Simulation summary

Task: estimate the r2SCAN+rVV10 result for the reaction [C6H6N]* + Ru(PhEt)(Et-chd) → [C6H6N]Ru(PhEt)* + Et-chd (Ru(PhEt)(Et-chd) = (1-ethyl-1,4-cyclohexadiene)(ethylbenzene)ruthenium) at a full inhibitor layer of aniline (bound by aniline → C6H6N* + ½ H2; 4.5 per nm²), less one molecule per cell, on clean TiN(100) (1.78 nm² periodic slab model) (remark: not checked against measurements; from a constrained structure, not a true saddle; its electronic state is in doubt).
Answer: activation energy Ea referenced to the adsorbed state 2.35 eV

Task: estimate the ωB97M-V//r2SCAN+rVV10 result for the reaction O-H* + HfCl4 → O-HfCl3* + HCl on α-cristobalite SiO2(101) with 4.9 single silanols per nm² (1.63 nm² cell) (remark: r2SCAN+rVV10 missed its lab check on barriers; a higher saddle may lie on the way).
Answer: activation energy Ea referenced to the adsorbed state 0.53 eV and TS energy relative to separated reactants -0.72 eV

Q: What does ωB97M-V//r2SCAN+rVV10 give for the etch step (*Si)2(*SiF)GeF + HF(g) → (*Si)(*SiF)GeF2 + *SiH (HF breaking the Ge-Si back bond; Ge in place of the reacting Si atom) on Si(100) 2×1 with both atoms of every dimer bearing one F (in-plane supercell area: 1.18 nm2) (remark: r2SCAN+rVV10 missed its lab check on barriers)?
A: The activation energy Ea, referenced to the adsorbed state is 2.08 eV, the TS energy relative to separated reactants is 1.52 eV and the activation energy of the reverse reaction is 1.47 eV.

Q: What does r2SCAN+rVV10 give for the reaction O-H* + (O)2Hf(NEtMe)2* → (O)3Hf(NEtMe)* + HNEtMe (later ligand exchange; following O-H* + Hf(NEtMe)4 → O-Hf(NEtMe)3* + HNEtMe and then O-H* + O-Hf(NEtMe)3* → (O)2Hf(NEtMe)2* + HNEtMe; the grafted Hf is bonded to three O of the surface) on hydroxylated HfO₂ (monoclinic) (001), 7.6 bridging OH/nm^2 (1.06 nm² simulation cell) (remark: this method missed its lab check on barriers; may be largely strain)?
A: The activation energy barrier (Ea) is 0.85 eV, the reverse barrier from the adsorbed products is 1.22 eV and the overall activation energy, largest rise from any state to a later one, with desorption included is 1.30 eV.

Q: What does rev-vdW-DF2//r2SCAN+rVV10 give for the reaction HfCl4 → HfCl3* + Cl* on amorphous Al2O3 with 7.2 F per nm² (1.11 nm² cell) (remark: r2SCAN+rVV10 missed its lab check on barriers; an unconfirmed saddle; includes a rearrangement of the surface; one patch of a glass that a learned potential made; the slab has a lower form)?
A: The activation energy Ea referenced to the adsorbed state is 0.18 eV.

Task: estimate the RPBE//r2SCAN+rVV10 result for the reaction N-H* + Si(nPr)(OMe)3 → N-Si(nPr)(OMe)2* + MeOH (first ligand exchange) on β-Si3N4(0001) with 6.0 NH2 and 6.0 NH per nm² (1.50 nm² cell) (remark: r2SCAN+rVV10 missed its lab check on barriers; a higher saddle may lie on the way).
Answer: Ea (relative to the adsorbed state) 1.79 eV, transition state energy with respect to the isolated reactants 2.06 eV, reverse barrier from the adsorbed products 1.23 eV and overall activation energy, largest rise from any state to a later one, with desorption included 2.06 eV

Task: estimate the RPBE//r2SCAN+rVV10 result for the etch step (*Ge)(*GeH)(*Si)SiH + H2O(g) → (*Ge)(*GeH)(*Si)Si(OH) + H2(g) (H2O replacing H) on Si₀.₅Ge₀.₅(100)-2×1 capped with one H per dimer atom (bonded neighbors of one Si in the initial state: H (1.49 Å), Si (2.36 Å), Ge (2.40 Å), Ge (2.45 Å), lateral cell area 1.22 nm²) (remark: r2SCAN+rVV10 missed its lab check on barriers; one random arrangement of the alloy).
Answer: activation energy Ea, referenced to the adsorbed state 1.55 eV, TS energy relative to separated reactants 1.67 eV, reverse barrier from the adsorbed products 2.03 eV and overall energy barrier, desorption included (largest energy rise from any state to any later state) 1.67 eV

Task: estimate the r2SCAN+rVV10 result for the etch step HCl(g) → Cl (on 3 Mo) + H (on 3 Mo) (HCl breaking its H-Cl bond) on clean Mo(110) slab (in-plane supercell area: 1.12 nm2) (remark: not checked against measurements; no saddle was found).
Answer: ETS − EIS 0.00 eV

Q: What does rev-vdW-DF2//r2SCAN+rVV10 give for the reaction H* + H* → H2(g) (recombinative desorption) at neighbouring atoms of two dimers in one row (Si-H and Si-H) on hydrogen-covered silicon (001)-2×1 surface with a single gallium atom in the nearest like top-layer site without a bond to the reaction site (bare Ga (no H), cell area 2.36 nm²) (remark: r2SCAN+rVV10 missed its lab check on barriers)?
A: The activation energy barrier (Ea) is 2.06 eV, the reverse barrier from the adsorbed products is -0.08 eV and the overall activation energy, largest rise from any state to a later one, with desorption included is 2.22 eV.

Task: estimate the HSE06-D3(BJ)//r2SCAN+rVV10 with a ωB97M-V cluster correction result for the etch step (*Ge)3GeF + HF(g) + H2O(g) → (*Ge)2GeF2 + *GeH + H2O(g) (HF breaking the Ge-Ge back bond, with H2O as the proton's relay) on Ge(111), with one H on each top Ge atom (1.25 nm² cell) (remark: r2SCAN+rVV10 missed its lab check on barriers).
Answer: forward barrier from the adsorbed state 2.61 eV, barrier height relative to the separated reactants 1.74 eV and reverse barrier from the adsorbed products 1.69 eV

Task: estimate the RPBE//r2SCAN+rVV10 result for the etch step *WCl + *Cl → WCl2(g) (the W is an adatom, and takes Cl from the terrace) on W(110) bearing 0.9 terrace Cl per nm² (in-plane supercell area: 1.13 nm2) (remark: not checked against measurements; a higher saddle may lie on the way).
Answer: forward activation energy 0.93 eV and reverse barrier from the adsorbed products 0.87 eV

Q: What does rev-vdW-DF2//r2SCAN+rVV10 give for the reaction SiH2Cl2(g) + H* → SiH2Cl* + HCl(g) (exchange with a surface group; the two bonds swap partners) at a surface C atom at a step's edge on H-passivated 4H-SiC(0001) surface with bilayer steps (2.62 nm² simulation cell) (remark: not checked against measurements)?
A: The Ea (relative to the adsorbed state) is 3.30 eV, the transition state energy with respect to the isolated reactants is 2.99 eV, the reverse barrier from the adsorbed products is 2.03 eV and the overall activation energy, largest rise from any state to a later one, with desorption included is 3.30 eV.